Calculated properties

| crystal | space group | method | states at the Fermi level [per eV per atom] |
|---|---|---|---|
| Sr3In4Al2 | C2/m, monoclinic | DFT (r2SCAN) | 0.34 |
| BaSrCu10 | Pmmm | DFT (r2SCAN) | 0.45 |
| ZrV3C | Pnma, orthorhombic | DFT (r2SCAN) | 0.85 |
| Sc2Ru5ZnB2 | P4/mbm, tetragonal | DFT (r2SCAN) | 0.84 |